Er3Ni13B2 (P6/mmm): calculated and measured properties

### Lattice constant c
| source | value | notes |
|---|---|---|
| PBE | 10.87 Å | calculated |
| experiment | 10.9 Å | 298 K |

### Lattice constant a
| source | value | notes |
|---|---|---|
| PBE | 4.91 Å | calculated |
| experiment | 4.901 Å | 298 K |
| experiment | 4.938 Å | 298 K |